* reaction SiClI(a) → SiI(a) + Cl(a) on RhSi(011) in the MnP structure with Si termination (axes b < a < c): r²SCAN+rVV10//rev-vdW-DF2 (remark: the same calculation in rev-vdW-DF2 missed its lab check) activation energy (Ea) relative to the adsorbed reactant state 0.38 eV